Calculated properties

formula; space group; case; method; remark; Zr-91 spin-dipolar hyperfine constant A_dip (A∥ = A_iso + 2A_dip) [MHz]
monoclinic ZrO₂; -; Ca-Ta pair (Ca_{Zr}–Ta_{Zr}), charge 0, spin 1/2, about C1 symmetry, nucleus: Zr with 7 O at 2.07 to 2.22 Å, 2.22 Å from the atom with the most spin; PBEsol on HSE06 geometries; "this charge is never the stable one; the isotropic part lacks core polarization"; 0.23
ordered Hf₀.₅Zr₀.₅O₂; Pc; Sc-vacancy pair (Sc_{Hf}–V_{O}), polar orthorhombic phase, Hf and Zr in alternate (001) planes, charge 0, spin 1/2, on the O site with 2 Hf and 1 Zr at a mean 2.11 Å, about C1 symmetry, nucleus: Zr with 6 O at 2.02 to 2.22 Å, with the most spin; hybrid DFT (HSE06); the isotropic part lacks core polarization; -10.9